Calculated properties

We ran ωB97X-D3(BJ) on the reactant complex of the gas-phase ligand exchange IrCp(CO)2 + AlH3 → IrH(CO)2 + AlH2Cp (singlet) and found that its Al-C distance (bond that the reaction forms) is 3.15 Å and its Al-C Mayer bond order (bond that the reaction forms) is 0.08. When the transition state of the gas-phase ligand exchange Rh(C2H4)2Cp + Al(CH3)3 → Rh(C2H4)2(CH3) + Al(CH3)2Cp (singlet pathway, elementary step 2 of 2) is calculated with ωB97X-D3(BJ), the Al-C distance (bond that the reaction forms) is 2.18 Å and the Al-C Mayer bond order (bond that the reaction forms) is 0.54. When the reactant complex of the gas-phase reaction Al(CH3CH(CH3)O)(CH3)2 + SiH(OSiH3)3 → AlH(CH3CH(CH3)O)(CH3) + Si(CH3)(OSiH3)3 (singlet; second reactant: a molecular model of a hydride; surface modeled: silica) is calculated with ωB97X-D3(BJ), the Al-C distance (bond that the reaction breaks) is 1.95 Å, the Al-C Mayer bond order (bond that the reaction breaks) is 1.15, the Si-H distance (bond that the reaction breaks) is 1.47 Å, the Si-H Mayer bond order (bond that the reaction breaks) is 0.97, the Al-H distance (bond that the reaction forms) is 3.31 Å and the Al-H Mayer bond order (bond that the reaction forms) is 0.00. We ran ωB97X-D3(BJ) on the product complex of the gas-phase ligand exchange Ru(C2H5)Cp(CO)2 + AlI3 → RuCpI(CO)2 + Al(C2H5)I2 (singlet) and found that its Al-C distance (bond that the reaction forms) is 1.95 Å and its Al-C Mayer bond order (bond that the reaction forms) is 1.08. When an intermediate of the gas-phase ligand exchange Ni(CH2CHCH2)Cp + AlH(CH3)2 → NiHCp + Al(CH2CHCH2)(CH3)2 (on the singlet surface, new bonds made with the old ones still present) is calculated with ωB97X-D3(BJ), the Al-C distance (bond that the reaction forms) is 2.02 Å and the Al-C Mayer bond order (bond that the reaction forms) is 0.88. When gaseous AlMe(O2CH)⁺ (singlet, cation of: (formato)(methyl)aluminium) is calculated with ωB97X-D3(BJ), the Al-C distance (center to ligand) is 1.896 Å, the Al-O distance (center to ligand) is 1.840 Å, the C-Al-O angle is 144 degrees and the O-Al-O angle is 72 degrees. We ran ωB97X-D3(BJ) on the reactant complex of the gas-phase ligand exchange Ru(C2H5)Cp(CO)2 + AlH3 → RuH(C2H5)(CO)2 + AlH2Cp (spin multiplicity 1) and found that its Al-C distance (bond that the reaction forms) is 3.09 Å and its Al-C Mayer bond order (bond that the reaction forms) is 0.08. When the gas-phase conversion of Al(CH3)3 to Al(SiH3)(CH3)2 via silylation by SiH4 with release of CH4 is calculated with ωB97X-D3(BJ), the Al-C distance (reacting bond in the first reactant) is 1.96 Å, the Al-C Mayer bond order (reacting bond in the first reactant) is 1.05, the Hirshfeld charge on the Al in the first reactant is 0.59 e, the H-Si distance (reacting bond in the second reactant) is 1.48 Å and the H-Si Mayer bond order (reacting bond in the second reactant) is 0.96. We ran PBE0-D3(BJ) on gaseous AlMe2(Me-amd) (Me-amd: N,N'-dimethylacetamidinato) and found that its Al-C distance (centre to ligand) is 1.963 Å, its shortest Al-N distance (centre to ligand) is 1.939 Å, its longest Al-N distance (centre to ligand) is 1.943 Å, its intrinsic atomic orbital charge on the central Al is 1.16 e and its Bader charge on the central Al is 2.39 e. When gaseous AlMe2(Me-amd)⁺ (doublet, cation of: (N,N'-dimethylacetamidinato)dimethylaluminium) is calculated with ωB97X-D3(BJ), the Al-C distance (center to ligand) is 1.932 Å, the Al-N distance (center to ligand) is 2.050 Å, the C-Al-C angle is 132 degrees, the C-Al-N angle is 110 degrees and the N-Al-N angle is 63 degrees. When gaseous AlMe(SiMe3) (name: methyl(trimethylsilyl)aluminium) is calculated with ωB97X-D3(BJ), the Al-C distance (center to ligand) is 1.971 Å, the Al-Si distance is 2.469 Å and the C-Al-Si angle is 116 degrees. When gaseous Al(iPr)Cl (name: chloro(isopropyl)aluminium) is calculated with ωB97X-D3(BJ), the Al-C distance (center to ligand) is 1.993 Å, the Al-Cl distance is 2.125 Å and the C-Al-Cl angle is 113 degrees. When gaseous AlMe2(SiMe3)⁻ (doublet, anion of: dimethyl(trimethylsilyl)aluminium) is calculated with ωB97X-D3(BJ), the Al-C distance (center to ligand) is 2.017 Å, the Al-Si distance is 2.473 Å, the C-Al-C angle is 111 degrees and the C-Al-Si angle is 110 degrees. When gaseous AlMe(SMe) (name: (methanethiolato)(methyl)aluminium) is calculated with ωB97X-D3(BJ), the Al-C distance (center to ligand) is 1.966 Å, the Al-S distance is 2.184 Å and the C-Al-S angle is 115 degrees. We ran ωB97X-D3(BJ) on gaseous AlMeCl⁺ (singlet, cation of: chloro(methyl)aluminium) and found that its Al-C distance is 1.901 Å, its Al-Cl distance is 2.006 Å and its C-Al-Cl angle is 180 degrees. We ran ωB97X-D3(BJ) on the pre-reaction complex of the gas-phase ligand exchange AlH(CH3)2 + Zn(C2H5)2 → AlH(C2H5)(CH3) + Zn(C2H5)(CH3) (spin multiplicity 1) and found that its Al-C distance (bond that the reaction breaks) is 1.96 Å, its Al-C Mayer bond order (bond that the reaction breaks) is 1.11, its Zn-C distance (bond that the reaction breaks) is 2.26 Å, its Zn-C Mayer bond order (bond that the reaction breaks) is 0.38, its Al-C distance (bond that the reaction forms) is 2.09 Å and its Al-C Mayer bond order (bond that the reaction forms) is 0.67.